| compound | symmetry | system | theory | remark | defect formation energy [eV] |
|---|---|---|---|---|---|
| half-Heusler MgAuSn | - | neutral Sn monovacancy (V_Sn), 24-atom cell, from the pure elements | PET-MAD-S 1.6 (machine-learned potential) | - | 1.87 |
| KBiF6 | Ia-3 | neutral K vacancy, 32-atom cell, from the pure elements | PBEsol+D3(BJ) | - | 8.69 |
| rhombohedral Sb | R-3m | neutral H interstitial, 32-atom cell, from the pure elements | SevenNet-l3i5 (machine-learned potential) | - | 0.65 |
| Ga5AlAs6 | R3 | neutral antisite As on the Ga sublattice (As_Ga) (site 1 of 3), 24-atom cell, from the pure elements | PBE+D3 | doubtful: it includes the strain energy of another functional's geometry | 1.98 |
| Be2Li | Fd-3m | neutral Be monovacancy (V_Be), 48-atom cell, Be-rich | PBE+D4 | doubtful: it includes the strain energy of another functional's geometry | 1.36 |
| Ba2OI2 | Ibam | neutral I monovacancy (V_I), 30-atom cell, from the pure elements | PBE+D3 | doubtful: it includes the strain energy of another functional's geometry | 3.97 |
| Mg2SnGeO6 | R3 | neutral antisite Ge on the Mg sublattice (Ge_Mg) (site 1 of 2), 40-atom cell, from the pure elements | MACE-MPA-0 (machine-learned potential) | - | 4.07 |
| trigonal elemental selenium | - | neutral Li interstitial (Li_i), 27-atom cell, from the pure elements | PBE+D4 | - | -0.43 |